Computed values

The reaction Al* + PMe3(g) → Al(PMe3)* at a top Al atom (originally bonded to 5 F) on α-AlF3(01-12) at its fivefold site (1.92 nm² cell) was studied in HSE06-D3(BJ)//r2SCAN+rVV10 (remark: not checked against measurements), where its ligand-uptake reaction energy equals -2.12 eV. Within PBEsol ΔSCF on r2SCAN+rVV10 geometries, a surface Co atom (bonded to 9 Co, and to C and N of the adsorbate; level with the adsorbate-free surface's top heavy atom) beside the adsorbed product of the step aniline → NHPh* + H* (aniline dissociates at a bond to H) on bare Co(0001) (coverage 1.19 per nm²) (remark: its lab check passed, but had no case like this; the product may have lower forms; about the mean of a spin-split line) is found to have a binding energy offset of the cobalt 2p3/2 photoemission peak from the substrate's own peak of -0.18 eV. the reaction Ta(NH3)Cp(CO)2* → TaCp(CO)2* + NH3* on N-terminated ε-TaN(10-11) was studied in harmonic transition-state theory on RPBE//rev-vdW-DF2 (remark: the barrier may be far too high, as the path may not begin at the reactant's lowest pose; only an estimate, as no saddle converged), where its log10(k_rev/s⁻¹) at 300 °C, per site at unit coverages equals 2.4. Within r2SCAN+rVV10, polar orthorhombic (Pca21) ZrO2 with Ca on 3.12% of the cation sites and compensating vacancies on 1.56% of the O sites (biaxially strained (-2%) (001) film, one Zr31CaO63 special quasi-random supercell, monodomain state, direction 1 the long axis and direction 3 the polar axis, with P measured from fluorite) (remark: not checked against measurements; functionals disagree widely) is found to have a piezoelectric stress constant e33 of -0.88 C m⁻². Within HSE06, a Si dangling bond (backed by two Ge and one Si) with added Br near the interface of HfO2/SiO2 on Si0.75Ge0.25(001) strained to Si (Si0.75Ge0.25 side of interface 4, the lower (001) face of Si0.75Ge0.25 against SiO2, 0.6 Å in) (remark: one site in one model; the site was built around H, so may be tight; a lower structure may be missing; not checked against measurements) is found to have a passivation reaction energy relative to Br2 molecules, with the Fermi level at Si0.75Ge0.25 midgap (negative if exothermic) of -1.07 eV and a passivation reaction energy (negative if exothermic) from HBr, releasing 1/2 H2 (Fermi level at mid-gap of Si0.75Ge0.25) of -0.53 eV. Within HSE06, o-ZrO2 (Pca21) with 6.25 cation % Y filled layer by layer into adjacent cation planes stacked along [001] and compensating vacancies at 1.56% of the O positions (cell and ions relaxed to zero stress, Zr30Y2O63 cell, single-domain state, 1 along the long axis, 3 along P measured from the fluorite phase) (remark: not checked against measurements) is found to have a piezoelectric stress constant e33 of -0.55 C m⁻², a piezoelectric stress constant e31 of -0.99 C m⁻², a piezoelectric stress constant e32 of -1.56 C m⁻², a piezoelectric stress constant e15 of -0.14 C m⁻² and a piezoelectric stress constant e24 of 0.89 C m⁻². Within r2SCAN, wurtzite Ga0.75Sc0.25N with La on 12.5% of the cation sites (stress-free, one quasi-random Ga30Sc12La6N48 cell, single domain) (remark: not checked against measurements) is found to have a piezoelectric stress constant e33 of 1.78 C m⁻², a piezoelectric stress constant e31 of -0.56 C m⁻², a piezoelectric stress constant e15 of -0.35 C m⁻² and a piezoelectric stress constant e31,f of a clamped thin film of -1.49 C m⁻². Within r2SCAN+rVV10, the reaction MoF6 → MoF5* + F* (dissociative adsorption) on clean (110) surface of Mo (cell cross-section 1.12 nm² parallel to the surface) (remark: not checked against measurements) is found to have a binding energy before reaction (negative if bound) of -3.39 eV.